Computed values

We ran HSE06 on r²SCAN geometries on an O atom (bonded to 4 Zn at 1.83 to 2.02 Å) in amorphous Ga-Zn mixed oxide with a molar Ga-to-Zn ratio of 1:5 (pristine, quenched model 7) (remark: such values missed their lab check; a learned potential made the glass; the sign means little, as η is near 1) and found that its ¹⁷O quadrupolar coupling constant C_Q is -1.63 MHz.
We ran ωB97X-D3(BJ) on the product complex of the gas-phase protolysis Ru(Me-amd)2(CO)2 + (CH3)2NNH2 → Ru(CH3N(CH3)NH)(Me-amd)(CO)2 + HMe-amd (singlet; HMe-amd: N,N'-dimethylacetamidine, Me-amd: N,N'-dimethylacetamidinate) and found that its relative entropy at 298 K and 1 bar (vs. separated reactants) is -211.3 J/(mol K) and its sum of Hirshfeld charges on the atoms of the first reactant is 0.12 e.
Experimentally, Co (hcp, P63/mmc) has a work function of 5 eV. When the (40-41) facet of cobalt metal (Co) (P63/mmc, no. 194) (unreconstructed stepped surface, (10-10) terraces with closely spaced top two planes, PBEsol minimum-energy edge termination with 8-fold coordinated Co as its least coordinated atom) is calculated with RPBE on rescaled PBEsol geometries (remark: not checked against measurements), the work function Φ is 4.52 eV.
When substitutional B on the C site complexed with substitutional B on the Si site in 4H-carborundum (P63mc, no. 186) (4H polytype, charge 0, on the C site with 4 Si at 1.89 Å and the Si site with 4 C at 1.89 to 1.90 Å, atom: B with 3 Si at 1.92 Å, part of the defect) is calculated with r²SCAN ΔSCF (remark: such values missed their lab check, which had only other elements), the B 1s core-level binding energy shift relative to substitutional B on the Si site in charge state -1 is -1.62 eV, the initial-state B 1s binding-energy shift with respect to the B_Si defect with charge -1 is -1.10 eV and the core-hole screening contribution to the B 1s binding-energy shift with respect to substitutional B_Si with charge -1 is -0.52 eV.
When an ordered monolayer of the sulfonic acid C12H26O3S (R-SO3H → RSO3* + ½ H2, R = dodecyl) on pristine (111) facet of Ni (grafting density 3.85 molecules/nm², 1 per simulation cell) is calculated with BEEF-vdW on rev-vdW-DF2 geometries (remark: not checked against measurements; uncertain by about 0.2 μB), the Δμ_spin of the ferromagnetic slab (coated − uncoated) is 0.2 μB per molecule.
When the splitting of the Ti–N bond of Ti(OH)3-NHTi(OH)3 (a molecular model of the oxidised surface of titanium nitride) on reaction with H2SO4 in water (extra explicit H2O: 3, etchant: 1 mol/L, preassociated, pathway: metal binds incoming ligand first) is calculated with LC-ωPBE-D3(BJ)/SMD//B3LYP-D4 (remark: this method missed its lab check; includes the metal's uptake of water; the metal may hold too few waters; forms with a further bridge, which can be much lower, were left out), the ΔGRC relative to isolated reactants (T = 25 °C) is -85.3 kJ/mol, the activation free energy from the separated reactants to the first transition state (Ti–O bond formation) at 25 °C is -68.6 kJ/mol, the free energy of the second transition state (formation of the Ti–O bond) relative to the isolated reactants at 25 °C is -77.6 kJ/mol and the G_rel of the 3rd TS (Ti-N bond-breaking step, T = 25 °C, zero at isolated reactants) is -57.2 kJ/mol.
When lutetium-doped HfO2 in the polar Pca2_1 phase, Lu on 6.25% of cation sites with compensating V_O on 1.56% of O sites ((001)-oriented film at 0% biaxial strain, single Hf30Lu2O63 special quasirandom structure, lowest unconstrained polarization-switching path found for 32 formula units) is calculated with r²SCAN+rVV10 (remark: not checked against measurements; the path passes a structure below both polar states), the ΔEsw (switching barrier) is 33.8 meV per formula unit.
When substitutional F on the O site complexed with substitutional Sc on the Zr site in monoclinic zirconium(IV) oxide (P21/c, no. 14) (charge +1, spin 1/2, on the O site with 3 Zr at a mean 2.09 Å, about C1 symmetry, nucleus: Zr with 7 O at 2.04 to 2.26 Å, 2.26 Å from the atom with the most spin) is calculated with PBEsol on HSE06 geometries (remark: the isotropic part is numerically unsure by about 3 MHz; the isotropic part lacks core polarization), the a_iso(⁹¹Zr) is 5.87 MHz.
When gaseous Ni(CO)3 (name: tricarbonylnickel) is calculated with PBE0-D3(BJ)//ωB97X-D3(BJ), the adiabatic EA is 1.21 eV.
We ran ωB97M-V/SMD//B3LYP-D4 with 12 explicit outer waters and a learned potential's vibrations on the aqueous conversion of [Pb(C2O4)(OH)(H2O)2]⁻ (square pyramidal, singlet, ligand bound by 2 carboxyl O) to [Pb(C2O4)(OH)]⁻ (trigonal pyramidal, singlet, ligand bound by 2 carboxyl O) (balanced by liquid water; ligand, in any protonation state: oxalate) (remark: not checked against measurements; unsure by about 10 kJ/mol) and found that its ΔG⦵ at 25 °C is 7.0 kJ/mol.
We ran HISS on the F dopant at the O site of amorphous Ga-Zn-O with cation ratio Ga:Zn = 1:1 (O site, pre-defect bonds 1.86/1.87 Å to Ga and 1.93 Å to Zn, EF = EC, vs. ½F2 and ½O2) (remark: a learned potential made the glass; not checked against measurements; one site in one model) and found that its charged-state formation energy (q = +1) is -0.28 eV.
We ran PBEsol on HSE06 geometries on substitutional Y on the Hf site complexed with a H interstitial in monoclinic hafnium(IV) oxide (P21/c, no. 14) (charge +1, spin 1/2, about C1 symmetry, nucleus: Hf with 7 O at 2.06 to 2.19 Å, 2.17 Å from the atom with the most spin) (remark: the isotropic part lacks core polarization) and found that its isotropic hyperfine coupling constant of ¹⁷⁷Hf is -12.0 MHz and its ¹⁷⁷Hf anisotropic hyperfine parameter b (A∥ = a + 2b) is -0.27 MHz.
When the reaction O-Zr(C5H5)(NMe2)2* + O3 → O-Zr(C5H5)(NMe2)(NMeCH2-OOOH)* (oxidant's insertion; following O-H* + ZrCp(NMe2)3 → O-Zr(C5H5)(NMe2)2* + HNMe2; the grafted Zr is bonded to one O of the surface) on SiO2(101) surface (α-cristobalite) bearing 4.9 OH/nm² as single silanols (slab model with a 1.63 nm² lateral cell) is calculated with rev-vdW-DF2//r²SCAN+rVV10 (remark: not checked against measurements; a higher saddle may lie on the way; a lower path may exist; one determinant describes ozone poorly), the TS energy vs. separated reactants is -0.64 eV and the reverse activation barrier Ea(rev) is 1.74 eV.
When vacancy-mediated migration of Cu in zirconium disilicide (ZrSi2) (Cmcm, no. 63) (replacing Zr, paired with a vacancy on the Zr sublattice, axis lengths c < a < b) is calculated with DFT (r2SCAN) (remark: not checked against measurements; activation energies built on it missed their lab check), the Em along [100] is 3.16 eV, the upper bound on the migration barrier within the (010) plane is 3.46 eV, the upper bound on the 3D migration barrier is 5.37 eV and the maximum saddle-point energy of the dopant-moving jumps, with the lowest dopant–vacancy pair as zero is 3.16 eV.
When the reaction Al(iPr-amd)Cl* → Al(iPr-amd)* + Cl* on Al-terminated Ni2Al3(10-11) (iPr-amd: N,N'-diisopropylacetamidinate) is calculated with rev-vdW-DF2 (remark: this method missed its lab check), the activation barrier relative to the adsorbed reactant is 1.01 eV.
When the surface reaction Ru(CO)4(ads) → Ru(CO)3(ads) + CO(ads) on NH-covered Ru(0001) (7.9 NH per nm²) (slab area 1.02 × 10⁻¹⁴ cm² per cell) is calculated with rev-vdW-DF2 (remark: this method missed its lab check on clean surfaces' barriers; the layer rearranges into a higher form than its reference, and a lower one may exist), the transition-state energy referenced to the vapor-phase reactant is -3.34 eV.